a 4-layer stack of WS2 in AbA CaC AbA BcB stacking, sites lettered from the bottom, anions in capitals by DFT-LDA (remark: not checked against measurements) → site-averaged electrostatic potential difference φ_2 − φ_1 (layers indexed bottom to top) 90.5 mV, site-averaged electrostatic potential difference φ_3 − φ_2 (layers indexed bottom to top) -78.3 mV, site-averaged electrostatic potential difference φ_4 − φ_3 (layers indexed bottom to top) -91.0 mV